When IrAl3 (space group P63/mmc, No. 194) (Na3As-type structure, in tension along [10-10], other stresses relaxed) is calculated with DFT (r2SCAN), the minimum Ir–Al distance at maximum stress among atoms that are neighbors in the unstrained crystal is 2.54 Å, the max. Ir-Al interatomic distance at max. stress (zero-strain neighbor list) is 3.41 Å, the smallest aluminum–aluminum separation at maximum stress between atoms that were neighbours at zero strain is 2.7 Å and the maximum Al-Al distance at maximum stress among pairs that are neighbors at zero strain is 2.96 Å.